{"compound": "Mo-Ir compound MoIr3", "space_group": "P6_3/mmc, #194", "system": "Mn substitutional on Ir, 1 of 18 replaced", "method": "hybrid DFT (HSE06)", "substitutional energy [eV]": 1.9}
{"compound": "MoVS3Se", "space_group": "Cm", "system": "sheet, 1 layer", "method": "HSE06+D3(BJ)", "electronic DOS in a window of about ±0.2 eV centered on the Fermi energy [states/eV per atom]": 0.321}
{"compound": "lanthanum nickel sulfide (La2NiS)", "space_group": "Cmcm, #63", "system": "(0 0 1) face, 6.2 Å thick layer", "method": "PBEsol+DMFT", "calculated E_gap [eV]": 0.0}
{"compound": "Sr6SiGeO2", "space_group": "Pmn2_1, #31", "method": "DFT (r2SCAN)", "mass per unit volume [g/cm3]": 4.231, "mean nearest-neighbour distance [Å]": 2.690, "cell length a [Å]": 10.12, "cell parameter along the b axis [Å]": 7.159, "cell length c [Å]": 7.136, "mean interatomic distance between silicon and its 8 nearest neighbouring atoms [Å]": 3.378}
{"compound": "WCr5", "space_group": "C2/m", "system": "(100) surface, 8.6 Å film", "method": "AM05", "electronic DOS in a window of about ±0.2 eV centered on the Fermi energy [states/eV per atom]": 0.940}
{"compound": "Cr-Pd compound CrPd4", "space_group": "I4/m, #87", "system": "(0 0 1) face, 3.9 Å thick layer", "method": "DFT (r2SCAN)", "remark": "not the ground state", "electronic DOS in a window of about ±0.2 eV centered on the Fermi energy [states/eV per atom]": 1.249, "DOS spin polarization near EF [%]": 62.32, "largest single-site spin moment (m_max) [μB]": 3.609}
{"compound": "TiTaNb6", "space_group": "Amm2", "system": "Zr substituting for Nb (site 2 of 4), 1 in 24", "method": "r2SCAN+rVV10", "electronic DOS in a window of about ±0.4 eV centered on the Fermi energy [states/eV per atom]": 1.373}
{"compound": "YPt2Al3", "space_group": "P-3m1", "method": "hybrid DFT (HSE06)", "remark": "doubtful", "electronic DOS in a window of about ±0.4 eV centered on the Fermi energy [states/eV per atom]": 0.301}
{"compound": "Zr2NbCN2", "space_group": "P-3m1", "system": "(10-10) surface, 11.1 Å film", "method": "optB88-vdW", "work function [eV]": 3.7}
{"compound": "Hf3TaFe4", "space_group": "P4/mmm", "method": "PBEsol+DMFT", "largest local d moment surviving at long times in the paramagnet [μB]": 0.508, "maximum equal-time d-shell moment [μB]": 1.750}
{"compound": "CuGeNO", "space_group": "Pmc2_1, #26", "method": "SevenNet-l3i5 (machine-learned potential)", "remark": "without LO-TO splitting", "ω_max(Γ) [1/cm]": 782}
{"compound": "PdAu6Cu", "space_group": "P4/mmm", "system": "neutral Au vacancy (next to 8 Au and 4 Cu), 32-atom cell, from the pure elements", "method": "DFT-PBEsol", "defect formation energy [eV]": 0.7}
{"compound": "Sn6Si3Ge", "space_group": "Imm2", "method": "DFT (r2SCAN)", "average volume per atom [Å3/atom]": 29}
{"compound": "Hf-Pd-Ni-Al compound Hf2PdNi3Al2", "space_group": "P3m1, #156", "system": "(11-20) face, 4.1 Å thick layer", "method": "hybrid DFT (HSE06)", "work function [eV]": 4.3}
{"compound": "CaNiPN(1 0 0) surface", "space_group": "P4/nmm, #129", "system": "7.2 Å thick layer", "method": "hybrid DFT (HSE06)", "remark": "doubtful: it includes the strain energy of another functional's geometry", "surface energy σ [J m-2]": 1.3}
{"compound": "RuCoNi2", "space_group": "R-3m", "system": "(11-20) surface, 7.6 Å film", "method": "DFT-PBEsol", "surface energy σ [J m-2]": 2.7}
{"compound": "rubidium tin chloride (RbSnCl3)", "space_group": "Amm2, #38", "system": "(0 1 0) face, 11.4 Å thick layer", "method": "hybrid DFT (HSE06)", "remark": "doubtful: the cells may differ in a second way, such as a distortion that only some of them made, so their differences needn't come from the stated change", "calculated E_gap [eV]": 3.2}
{"compound": "Hf-Ti-V-Mo compound HfTiV3Mo2", "space_group": "C2/m, #12", "method": "DFT-PBEsol", "electronic DOS in a window of about ±0.4 eV centered on the Fermi energy [states/eV per atom]": 1.339, "energy of mixing ΔE_mix (reference states: Ti2V3Mo2 and Hf2V3Mo2, both in space group R-3m) [meV atom⁻¹]": 4.582}
{"compound": "Y-Zr-Zn compound YZr5Zn6", "space_group": "Immm, #71", "method": "DFT-PBEsol", "remark": "without LO-TO splitting", "ω_max(Γ) [1/cm]": 229}
{"compound": "sodium barium ruthenium oxide (NaBa3Ru2O9)", "space_group": "P-3m1, #164", "method": "DFT (r2SCAN)", "electronic DOS in a window of about ±0.4 eV centered on the Fermi energy [states/eV per atom]": 0.627}
{"compound": "Ti-Cu-Zn compound Ti3CuZn2", "space_group": "P4/mmm, #123", "system": "neutral Ti vacancy (next to 4 Cu, 4 Ti and 4 Zn), periodic cell with 24 atoms", "method": "HISS", "electronic DOS in a window of about ±0.4 eV centered on the Fermi energy [states/eV per atom]": 0.694}
{"compound": "SrScCuSSe2", "space_group": "Cmcm, #63", "method": "PET-MAD-S 1.6 (machine-learned potential)", "ΔEf [eV atom⁻¹]": -1.8}
{"compound": "Ta-Nb-Cu-Al compound TaNbCu3Al3", "space_group": "P4mm, #99", "system": "Co substitutional on Cu (next to 2 Al, 6 Cu, 2 Nb and 2 Ta), 1 of 12 replaced", "method": "DFT-PBEsol", "substitutional energy [eV]": -0.3}
{"compound": "In3AsS2", "space_group": "Immm, #71", "method": "PET-MAD-S 1.6 (machine-learned potential)", "ΔEf [eV atom⁻¹]": -0.5}